Calculated properties

* wurtzite Ga0.75Sc0.25N with Gd on 2.08% of the cation sites, stress-free, one quasi-random Ga35Sc12GdN48 cell, single domain: GGA-PBEsol (remark: not checked against measurements) stiffness matrix element C11 278 GPa, stiffness matrix element C12 134 GPa, stiffness matrix element C13 115 GPa, stiffness matrix element C33 246 GPa, stiffness matrix element C44 73 GPa
* La,Al-codoped polar orthorhombic (Pca2_1) Hf0.5Zr0.5O2 with La on 3.12% and Al on 3.12% of the cation sites and compensating vacancies on 1.56% of the O sites, stress-free, one Hf15Zr15LaAlO63 SQS, monodomain, 1 = long axis, 3 = polarization direction with fluorite as the nonpolar reference: r²SCAN (remark: not checked against measurements) stiffness matrix element C11 350 GPa, stiffness matrix element C22 357 GPa, stiffness matrix element C33 355 GPa, stiffness matrix element C23 113 GPa, stiffness matrix element C13 99 GPa, stiffness matrix element C12 130 GPa
* yttrium-doped wurtzite GaN (16.7% of cation sites), (0001) film, -3% biaxial strain, one Ga40Y8N48 SQS, single-domain: GGA-PBEsol (remark: not checked against measurements) stiffness matrix element C11 300 GPa, stiffness matrix element C12 154 GPa, stiffness matrix element C13 121 GPa, stiffness matrix element C33 324 GPa, stiffness matrix element C44 59 GPa
* orthorhombic Pca2_1 Hf0.5Zr0.5O2:Ca (3.12% of cation sites) with compensating vacancies on 1.56% and additional uncompensated vacancies on 3.12% of the O sites, stress-free, one Zr16Hf15CaO61 SQS, monodomain, 1 = long axis, 3 = polarization direction with fluorite as the nonpolar reference: DFT-LDA (remark: not checked against measurements) stiffness matrix element C11 395 GPa, stiffness matrix element C22 389 GPa, stiffness matrix element C33 377 GPa, stiffness matrix element C23 135 GPa, stiffness matrix element C13 134 GPa, stiffness matrix element C12 163 GPa
* aluminum-doped HfO2 in the polar Pca2_1 phase, Al on 6.25% of cation sites with compensating V_O on 1.56% of O sites, Hf30Al2O63 SQS (one configuration), (111) film, in-plane strain -1% biaxial, single domain, long axis labelled 1, polarization axis labelled 3 with its sense taken from the fluorite parent: GGA-PBEsol (remark: not checked against measurements) stiffness matrix element C11 358 GPa, stiffness matrix element C22 397 GPa, stiffness matrix element C33 399 GPa, stiffness matrix element C23 137 GPa, stiffness matrix element C13 117 GPa, stiffness matrix element C12 146 GPa
* barium-doped Hf0.5Zr0.5O2 in the polar Pca2_1 phase, Ba on 3.12% of cation sites with compensating V_O on 1.56% of O sites, Zr16Hf15BaO63 SQS (one configuration), (111) film, in-plane strain -3% biaxial, single domain, long axis labelled 1, polarization axis labelled 3 with its sense taken from the fluorite parent: DFT-LDA (remark: not checked against measurements) stiffness matrix element C11 441 GPa, stiffness matrix element C22 379 GPa, stiffness matrix element C33 336 GPa, stiffness matrix element C23 124 GPa, stiffness matrix element C13 149 GPa, stiffness matrix element C12 192 GPa
* polar orthorhombic (Pca21) HfO2 with Y on 12.5% of the cation sites and Nb on 12.5% of the cation sites, stress-free, one quasi-random Hf24Y4Nb4O64 cell, single domain, axis 1 the long one and 3 along the polarization as counted from fluorite: DFT-LDA (remark: not checked against measurements) stiffness matrix element C11 392 GPa, stiffness matrix element C22 395 GPa, stiffness matrix element C33 372 GPa, stiffness matrix element C23 134 GPa, stiffness matrix element C13 124 GPa, stiffness matrix element C12 160 GPa
* boron-doped wurtzite AlN (4.17% of cation sites), (0001) film, -2% biaxial strain, one Al46B2N48 SQS, single-domain: r²SCAN (remark: not checked against measurements) stiffness matrix element C11 456 GPa, stiffness matrix element C12 171 GPa, stiffness matrix element C13 111 GPa, stiffness matrix element C33 448 GPa, stiffness matrix element C44 118 GPa